Simulation summary

formula & symmetry & system & theory & remark & result \\
\hline
hydroxylated bixbyite Y2O3(111), with 3.1 bridging OH per nm² & - & surface Y atom (bonded to 5 O; 1.6 Å below the adsorbate-free surface's top heavy atom; one of 2 alike) beside the adsorbed product of the step O-H* + AlMe3 → O-AlMe2* + CH4, coverage 0.52 per nm² & r²SCAN on r²SCAN+rVV10 geometries & the product may have lower forms & ground-state QTAIM charge of Y 2.17 e; QTAIM charge of Y in the presence of the core hole, including the hole's charge 2.46 e; range of initial-state Y 3d5/2 core-level shifts among like atoms (max − min) 0.10 eV \\
RuTi & Pm-3m, cubic & Y$_{\mathrm{Ti}}$ & r2SCAN meta-GGA & - & net Bader charge of yttrium 1.45 e; Y site moment, m(Y) 0 Bohr magnetons; Ω$_{rel}$ 9.6 Å^3; shortest Y-Ru interatomic distance 2.75 angstrom; shortest Y-Ti interatomic distance 3.12 angstrom \\
Mo & Im-3m & Y migration by the vacancy mechanism, on Mo's site, paired with a vacancy of Mo & r2SCAN meta-GGA & - & QTAIM (Bader) net atomic charge of Y at the saddle point 1.27 e; Y magnetic moment at the saddle point 0 Bohr magnetons; transition-state relaxation volume 2.2 Å^3; minimum Y-Mo distance at the transition state 2.78 angstrom \\
amorphous Ni$_{60}$Nb$_{40}$ with one Nb atom replaced by Y & - & averaged over sites & r2SCAN meta-GGA & a learned potential made the glass & Y Bader charge 1.48 e; Bader atomic volume of Y 13.7 Å^3; m_Y 0 Bohr magnetons; NN distance around Y 2.68 angstrom \\
NbSi2 & P6222 & Y migration by the vacancy mechanism, on Nb's site, paired with a vacancy of Nb & r2SCAN meta-GGA & - & QTAIM (Bader) net atomic charge of Y at the saddle point 1.38 e; Y magnetic moment at the saddle point 0 Bohr magnetons; transition-state relaxation volume 16.5 Å^3; minimum Y-Si distance at the transition state 2.69 angstrom; minimum Y-Nb distance at the transition state 3.21 angstrom \\
interstitial Y atom in amorphous hydrogenated silicon carbonitride, a-SiCN:H, containing 21 at.% H & - & net charge +1, mean of per-cell minimum-energy sites & r2SCAN meta-GGA & the glass is a bond-switching model; the guest binds to a flaw of the glass in some cells & Y Bader charge 2.03 e; total magnetization 0.0 Bohr magnetons \\
WN & Pm-3m, cubic & Y$_{\mathrm{i}}$ & r2SCAN meta-GGA & - & net Bader charge of yttrium 1.73 e; Y site moment, m(Y) 0 Bohr magnetons; Ω$_{rel}$ 13.8 Å^3; shortest Y-N interatomic distance 2.20 angstrom \\
extra yttrium atom in porous organosilicate glass (SiCOH) with a 2:3 methyl-to-Si ratio & - & net charge +2, mean of per-cell minimum-energy sites & r2SCAN meta-GGA & the glass is a bond-switching model & Y Bader charge 1.92 e; total magnetization 1 Bohr magnetons \\